DFT results

Crystal & Symmetry & Theory & Result \\
\hline
Sr$_{6}$Ga$_{2}$N & P2$_{1}$/c & DFT (r2SCAN) & G-modulus 14.2 GPa; Young's modulus (Y) 34.8 GPa; Poisson's ratio 0.22; D$_{calc}$ 3.68 g/cc; bulk modulus B 19.8 GPa; universal elastic anisotropy index 0.99 \\
C$_{15}$H$_{26}$Br$_{2}$N$_{2}$Zn & P1 & r2SCAN+rVV10 & ΔE$_{f}$ -0.21 eV/atom \\
La$_{2}$Sc$_{2}$Mg$_{15}$ & R$\bar{3}$m & DFT (r2SCAN) & density of states at the Fermi level 0.67 per eV per atom \\
RhPtCuGa & F$\bar{4}$3m & DFT (r2SCAN) & Ga 4s orbital occupancy per atom 1.2; mean energy of the filled gallium 4s states measured from the Fermi level -7.48 eV; Ga 4p orbital occupancy per atom 2.3; mean energy of the filled gallium 4p states measured from the Fermi level -4.35 eV \\
BiHgF$_{5}$ & C2/c & DFT (r2SCAN) & m$_{e}$* 1.60 m0 \\
La$_{2}$CuPtO$_{6}$ & C2/m & DFT (r2SCAN) & magnetization M 0.00 μ_B/atom \\
CuInSn & C2/m & DFT (r2SCAN) & density of states at the Fermi level 0.37 per eV per atom \\
Zr$_{3}$CoAl$_{3}$Ge$_{2}$ & P$\bar{6}$2m & DFT (r2SCAN) & volume scaling exponent of the magnetic moment 1.13; bulk modulus B 130 GPa \\